DFT results

Q: What does ωB97M-V//r2SCAN+rVV10 give for the reaction OH* + MeOH → OMe* + H2O (surface group's replacement) on hydroxylated anatase TiO2(001) with 4.7 terminal OH/nm² (1.28 nm² surface cell) (remark: not checked against measurements)?
A: The adsorption energy before reaction (negative if bound) is -0.72 eV, the reaction energy (from the separated reactants to the separated products) is -0.19 eV, the reaction energy (from the separated reactants to the adsorbed products, before desorption) is -0.56 eV and the desorption energy of the gaseous product is 0.37 eV.

Task: estimate the HSE06-D3(BJ)//r2SCAN+rVV10 result for the reaction O-H* + VCp2 → O-V(C5H5)* + CpH (first ligand exchange) on α-cristobalite SiO2(101) terminated by 4.9 non-geminal single silanol groups per nm² (1.63 nm² surface cell) (remark: not checked against measurements).
Answer: adsorption energy before reaction (negative if bound) -0.82 eV and reaction energy (from the separated reactants to the separated products, at the best site found) 0.36 eV

Task: estimate the RPBE//r2SCAN+rVV10 result for the etch step (*C)3CH + O(g) → (*C)3C• + OH(g) (O• taking H) on diamond(111):H, one H on each outermost C (0.88 nm² surface cell) (remark: not checked against measurements; the gas has taken charge in one state, which semilocal DFT tends to put too low).
Answer: adsorption energy before reaction (negative if bound) -0.42 eV

Task: estimate the r2SCAN+rVV10 result for the reaction NH3(g) + CH3* → NH2* + CH4(g) (exchange with a surface group; the molecule's H atom bonds to the surface group's C atom, and the rest of the molecule stays on the surface) at a surface Ga atom on GaN(10-10), clean except for one Mg in the nearest like top site not bonded to the site (neighbouring N atom carrying H, lateral cell area 1.32 nm²) (remark: not checked against measurements).
Answer: adsorption energy before reaction (negative if bound) -1.63 eV, reaction energy (from the separated reactants to the separated products) -0.56 eV, reaction energy (from the separated reactants to the adsorbed products, before desorption) -0.98 eV and desorption energy of the gaseous product 0.42 eV

Q: What does r2SCAN+rVV10 give for the etch step (*N)2(*NH)SiCl + HF(g) → (*N)(*NH)SiClF + *NH (HF breaking the Si-N back bond (to *N)) on β-Si3N4(0001) with 6.0 NH2 and 6.0 NH per nm² (1.50 nm² cell) (remark: not checked against measurements)?
A: The adsorption energy before reaction (negative if bound) is -0.82 eV, the reaction energy (from the separated reactants to the product) is 0.10 eV and the reaction energy (from the separated reactants to the product, at the best site found) is -0.23 eV.

Task: estimate the rev-vdW-DF2//r2SCAN+rVV10 result for the etch step SF4(g) → F (on 1 W) + SF3 (on 1 O) (SF4 breaking its S-F bond) on clean (001) facet of m-WO3 (1.08 nm² surface cell) (remark: not checked against measurements).
Answer: adsorption energy before reaction (negative if bound) -0.76 eV and reaction energy (from the separated reactants to the product) -0.16 eV

Q: What does HSE06-D3(BJ)//r2SCAN+rVV10 give for the reaction O-H* + Sb(NMe2)3 → O-Sb(NMe2)2* + HNMe2 (first ligand exchange) on hydroxylated α-Al2O3(0001) with 15.3 bridging OH/nm² (1.37 nm² surface cell) (remark: not checked against measurements)?
A: The adsorption energy before reaction (negative if bound) is -1.00 eV, the reaction energy (from the separated reactants to the separated products) is -1.15 eV, the reaction energy (from the separated reactants to the separated products, at the best site found) is -1.31 eV and the reaction energy (from the separated reactants to the adsorbed products, before desorption) is -0.70 eV.

Q: What does HSE06-D3(BJ)//r2SCAN+rVV10 give for the etch step COF2(g) → COF (on 1 Hf and 1 O) + F (on 2 Hf), with the surface's O-Hf formed, and Hf-O and O-Hf parted (COF2 breaking its C-F bond) on bare a-HfO2 (1.19 nm² surface cell) (remark: not checked against measurements; one patch of a glass that a learned potential made)?
A: The adsorption energy before reaction (negative if bound) is -1.00 eV and the reaction energy (from the separated reactants to the product) is -2.84 eV.

Q: What does RPBE//r2SCAN+rVV10 give for the etch step CH3F(g) → CH3 (on 2 Ag) + F (on 3 Ag) (CH3F breaking its C-F bond) on clean (111) surface of silver (1.15 nm² surface cell) (remark: not checked against measurements)?
A: The adsorption energy before reaction (negative if bound) is 0.16 eV and the reaction energy (from the separated reactants to the product) is 1.00 eV.

Q: What does RPBE//r2SCAN+rVV10 give for the ligand transfer O* + COCl2 → O-COCl* + Cl*, which hands Cl to a top Mg atom (originally bonded to 5 O) on adsorbate-free MgO(100) (1.41 nm² surface cell) (remark: not checked against measurements)?
A: The adsorption energy before reaction (negative if bound) is 0.28 eV and the reaction energy (from the separated reactants to the product) is -0.52 eV.

Task: estimate the HSE06-D3(BJ)//r2SCAN+rVV10 result for the etch step CF3I(g) → CF2 (on 1 Al) + F (on 1 Al) + I (on 1 Al), where the CF2 is held only through its F, with no bond from its C to the surface (CF3I breaking its C-I bond) on adsorbate-free AlN(10-10) (0.93 nm² surface cell) (remark: not checked against measurements).
Answer: adsorption energy before reaction (negative if bound) -1.25 eV

Q: What does RPBE//r2SCAN+rVV10 give for the reaction SiCl4 → SiCl3* + Cl* (dissociative adsorption) on bare Ir(111) (1.02 nm² cell) (remark: not checked against measurements)?
A: The adsorption energy before reaction (negative if bound) is 0.79 eV, the reaction energy (from the separated reactants to the product) is -0.12 eV and the reaction energy (from the separated reactants to the product, at the best site found) is -0.17 eV.